DFT results

With MACE-MPA-0 (machine-learned potential), we obtain for orthorhombic FePbSi in No. 46 (remark: not the ground state) a bulk modulus B of 89 GPa.

Calculations on rhombohedral NiGeO3 in No. 155 (R32 order with 88% unlike pairs) with PET-OMat-S (machine-learned potential) (remark: not the ground state) yield a bulk modulus B of 192 GPa.

Calculations on orthorhombic C3H20N4S10 in No. 42 (at 1.5 GPa) with r²SCAN+D3(BJ) yield a computed direct gap Eg,dir of 1.793 eV.

Calculations on Au2MnF6 in C2/m with vdW-DF-C09 yield a net spin moment of 0.34 μB per atom.

With PET-OMat-S (machine-learned potential), we obtain for tetragonal Pt5Ni4Co in No. 123 (+5.4% shear strain between [110] and [001]) a total energy per atom referenced to zero strain of 13.63 meV atom⁻¹ and a shear stress component of 6.105 GPa.

With rev-vdW-DF2, we obtain for VSn3Se8 in P-3m1 a net spin moment of 0.10 μB per atom.

Calculations on SbI3 in P-31m (on the lattice of RuI3) with r²SCAN+rVV10 yield a computed E_gap of 1.19 eV. In experiments on unstrained SbI3 (R-3), the band gap is 2.2 eV.

Calculations on cubic Co2AgS4 in No. 227 (at 2.5 GPa) with DFT-r2SCAN yield a density of states N(E) averaged over approximately EF ± 0.4 eV of 0.466 states/eV per atom.

With EAM (force field), we obtain for Fe2PtPdNi4 in Pmm2 a softest optical mode frequency at q = 0 (negative if unstable) of 104.0 cm-1.

With DFT-PBEsol, we obtain for orthorhombic Zn6SSe2Te3 in No. 38 a formation energy of -0.52 eV per atom.

Calculations on trigonal NbV3Se6Te2 in No. 156 (on the lattice of NbZr3Se6Te2) with r²SCAN+D3(BJ) (remark: doubtful: the cells may be in different spin or electronic states, so their differences needn't come from the stated change) yield a density of states N(E) averaged over approximately EF ± 0.4 eV of 0.453 states/eV per atom.

With LAK, we obtain for orthorhombic Fe5CoGa2 in No. 55 (remark: doubtful: it includes the strain energy of another functional's geometry) a formation energy of -0.06 eV per atom.

Calculations on triclinic C4H12F4O2Se2Sn2 in No. 2 (+1.2% uniaxial strain along [100]) with r²SCAN+D3(BJ)-ATM yield a computed direct gap Eg,dir of 4.256 eV.

Calculations on GdCr2Ge2 in I4/mmm with DFT-PBEsol yield a density of 7.985 g cm⁻³, a ⟨dNN⟩ of 2.575 Å, an a-axis length of 3.936 Å, a lattice parameter c of 10.91 Å and a ⟨dNN⟩ (Gd site, 16-fold coordination) of 3.210 Å.

Calculations on orthorhombic Ga5N2P2As in No. 44 (-2% uniaxial strain along [010]) with DFT-r2SCAN yield a total energy per atom referenced to zero strain of 3.868 meV atom⁻¹ and a uniaxial stress (+ tensile, − compressive) of -3.706 GPa.

With PET-OMAD-S (machine-learned potential), we obtain for trigonal GeSi8C3 in No. 156 a formation energy of 0.30 eV per atom.